First-principles data

Compound	Case	Functional	Remark	net Bader charge on Hf in the ground state [e]
monoclinic HfO2	W interstitial, charge 0, atom: Hf with 7 O at 2.11 to 2.25 Å and 1 W at 2.63 Å, 2.6 Å from the defect	r²SCAN	the ground state's spin is unsure	2.35